First-principles data

We ran r2SCAN+rVV10 on PH3 adsorbed on α-cristobalite SiO2(101) with 4.9 Si-CH3 per nm² (coverage 0.61 per nm², intact) and found that its net Bader charge on the adsorbate is 0.00 e and its vacuum level shift on adsorption is 0.09 eV.

We ran r2SCAN+rVV10 on acetylacetone (enol) adsorbed on bare α-MoO3(010) (coverage 0.77 per nm², intact) and found that its net Bader charge on the adsorbate is 0.03 e and its vacuum level shift on adsorption is -0.85 eV.

We ran rev-vdW-DF2 on P adatom on Ir(211) and found that its net Bader charge on the adsorbate is 0.11 e, its work function change on adsorption (one adsorbate per 1.09 nm²) is -0.02 eV and its highest harmonic wavenumber of the adsorbate is 290 cm-1.

We ran rev-vdW-DF2 on SiClF adsorbed on Si-terminated t-WSi2(112) and found that its net Bader charge on the adsorbate is -0.06 e, its work function change on adsorption (one adsorbate per 1.24 nm²) is 0.31 eV and its highest harmonic wavenumber of the adsorbate is 815 cm-1.

We ran r2SCAN+rVV10 on OH/Al(111), clean surface (coverage 0.91 per nm², intact) (remark: some Bader basins are ill defined) and found that its net Bader charge on the adsorbate is -1.04 e.

When InMe2(OiPr) adsorbed on hydroxylated α-Al2O3(0001), with 15.3 bridging OH per nm² (coverage 0.73 per nm², intact) is calculated with r2SCAN+rVV10, the net Bader charge on the adsorbate is -0.01 e and the vacuum level shift on adsorption is 0.51 eV.

When Ru(CH3C(O)CC(CH3)O) adsorbed on Ru/Si-terminated CsCl-type RuSi(110) is calculated with rev-vdW-DF2, the net Bader charge on the adsorbate is -0.85 e, the work function change on adsorption (one adsorbate per 0.97 nm²) is -0.55 eV and the highest harmonic wavenumber of the adsorbate is 3060 cm-1.

We ran r2SCAN+rVV10 on pyridine adsorbed on Ge(100)-(2×1), with one Cl on each dimer atom (coverage 0.78 per nm², intact) (remark: a bond of the surface opens) and found that its net Bader charge on the adsorbate is 0.21 e and its vacuum level shift on adsorption is -1.34 eV.

When AlMe2Cl adsorbed on W(110), with half a layer of O in threefold hollows (2×1) (coverage 0.88 per nm², intact) is calculated with r2SCAN+rVV10 (remark: at best metastable, as a reacted form is lower in r2SCAN+rVV10), the net Bader charge on the adsorbate is 0.20 e and the work function change on adsorption is -0.28 eV.

When CH3N adsorbed on Si-terminated IrSi(011) (axes b < a < c) is calculated with rev-vdW-DF2, the net Bader charge on the adsorbate is -0.96 e, the work function change on adsorption (one adsorbate per 1.57 nm²) is -0.25 eV and the highest harmonic wavenumber of the adsorbate is 2984 cm-1.

We ran rev-vdW-DF2 on Mo(NH2)F5/β-Mo2N(001) (mixed Mo/N termination) and found that its net Bader charge on the adsorbate is -1.46 e, its work function change on adsorption (one adsorbate per 1.08 nm²) is 1.10 eV and its highest harmonic wavenumber of the adsorbate is 3388 cm-1.

When H2(ads) on Si0.5Ge0.5(100)-(2×1)-Cl, with two Cl per dimer, one on each atom (coverage 0.82 per nm², intact) is calculated with r2SCAN+rVV10 (remark: one random arrangement of the alloy), the net Bader charge on the adsorbate is 0.00 e and the vacuum level shift on adsorption is -0.01 eV.

We ran rev-vdW-DF2 on Ti(CH3C(CH2)CH3)Br3(ads) on Al3Ti(110) (Al termination) (remark: some starts fell apart, so it may be short-lived) and found that its net Bader charge on the adsorbate is -2.23 e, its work function change on adsorption (one adsorbate per 1.4 nm²) is 0.14 eV and its highest harmonic wavenumber of the adsorbate is 3004 cm-1.

We ran rev-vdW-DF2 on the H adatom on CH2CHCH2-precovered, Si-terminated CoSi2(111) (6.3 CH2CHCH2 per nm²) (1.12 nm² cell) (remark: the surface itself rearranges; the search may have missed a lower arrangement of the layer) and found that its net Bader charge on the adsorbate is -0.17 e, its work function change on adsorption is -0.03 eV and its highest harmonic wavenumber of the adsorbate is 1995 cm-1.

When ZnEt2 adsorbed on chlorinated rutile TiO2(110), with 2.6 terminal Cl and 2.6 bridging Cl per nm² (coverage 0.87 per nm², intact) is calculated with r2SCAN+rVV10 (remark: at best metastable, as a reacted form is lower in r2SCAN+rVV10), the net Bader charge on the adsorbate is 0.14 e and the vacuum level shift on adsorption is -0.37 eV.

When N* on clean RuO2(110) (coverage 0.85 per nm²) is calculated with r2SCAN+rVV10 (remark: the slab's magnetism is unchecked; the slab's magnetism is probably much exaggerated; at best metastable, as a reacted form is lower in r2SCAN+rVV10), the net Bader charge on the adsorbate is -0.37 e, the work function change on adsorption is 0.17 eV and the magnitude of the adsorbate's Hirshfeld spin moment is 0.00 μB.

We ran r2SCAN+rVV10 on WCl6 adsorbed on Ru(0001) bearing a monolayer H overlayer in fcc hollows (coverage 0.99 per nm², intact) and found that its net Bader charge on the adsorbate is -0.30 e and its work function change on adsorption is 0.79 eV.

When CHCHNH2/NiSi2(111) (Si-terminated) is calculated with rev-vdW-DF2, the net Bader charge on the adsorbate is -0.59 e, the work function change on adsorption (one adsorbate per 1.15 nm²) is -0.66 eV and the highest harmonic wavenumber of the adsorbate is 3564 cm-1.

We ran rev-vdW-DF2 on Ru(CH3NC(CH3)NCH2) adsorbed on Al-terminated RuAl(100) and found that its net Bader charge on the adsorbate is -2.62 e, its work function change on adsorption (one adsorbate per 1.07 nm²) is -0.30 eV and its highest harmonic wavenumber of the adsorbate is 3056 cm-1.

When SiH4 adsorption on NH2- and H-covered Si(100)-2×1, one NH2 and one H per dimer, all NH2 on the same side of the row (coverage 0.85 per nm², intact) is calculated with r2SCAN+rVV10, the net Bader charge on the adsorbate is -0.01 e and the vacuum level shift on adsorption is 0.02 eV.

We ran rev-vdW-DF2 on CH2CH adsorbed on Ni/Si-terminated NiSi(010) (axes b < a < c) and found that its net Bader charge on the adsorbate is -1.41 e, its work function change on adsorption (one adsorbate per 1.16 nm²) is -0.28 eV and its highest harmonic wavenumber of the adsorbate is 3040 cm-1.

We ran rev-vdW-DF2 on ScCl* on Al/Sc-terminated Al3Sc(111) precovered with 13.8 Al*/nm² (1.16 nm² cell) and found that its net Bader charge on the adsorbate is 0.75 e, its work function change on adsorption is 0.54 eV and its highest harmonic wavenumber of the adsorbate is 420 cm-1.

When cyclo[CH2CH2CH2CH2CH2CH] on Si-terminated tetragonal MoSi2(112) is calculated with rev-vdW-DF2, the net Bader charge on the adsorbate is -0.61 e, the work function change on adsorption (one adsorbate per 1.24 nm²) is -0.25 eV and the highest harmonic wavenumber of the adsorbate is 2958 cm-1.

We ran r2SCAN+rVV10 on atomic H adsorbed on a free sheet of graphene (coverage 0.77 per nm²) and found that its net Bader charge on the adsorbate is 0.04 e, its work function change on adsorption is -0.18 eV and its magnitude of the adsorbate's Hirshfeld spin moment is 0.05 μB.